formula, space group, functional, result
LaIr3Sn2, P6/mmm, DFT (r2SCAN), width of the hyperbolic frequency range 0.00 eV; avg. Im ε_inter for λ from 800 to 2500 nm 28
La2MnCuN, P4/mmm, DFT (r2SCAN), "L* 74; CIE 1976 a* coordinate 1; CIELAB b* (+ yellow, − blue) 2; C* value in CIELAB color space 2"
CuMgMn3O8, C2/m, r2SCAN+U, m_e* (DOS) 1.4 m0; conduction-band effective DOS at 300 K 4.4e+19 cm⁻³; separation between the lowest conduction band and the next one of the same spin 0.49 eV; energy distance to the bottom of the conduction band of opposite spin 1.59 eV; m_h 1.9 m0; valence-band density-of-states effective mass 1.6 m0
HfTi2Rh5, Pbam, DFT (r2SCAN), g(E_F) 0.46 per eV per atom